DFT results

pristine Ag(111), surface Ag atom (bonded to 9 Ag, and to Cl and Mo of the adsorbate; level with the adsorbate-free surface's top heavy atom) beside the adsorbed product of the step MoCl5 → MoCl4* + Cl*, at a coverage of 0.87/nm² by PBEsol ΔSCF on r2SCAN+rVV10 geometries (remark: its lab check passed, but had no case like this; may be in another magnetic state; the product may have lower forms) => BE(Ag 3d5/2) relative to the Fermi edge with single-line experimental calibration 367.41 eV, Ag 3d5/2 core-level shift with respect to the substrate line -0.91 eV